Calculated properties

[r2SCAN] CuAlF6 in R-3 (remark: doubtful): harmonic average of the effective mass of holes over crystal directions = 5.303 m_e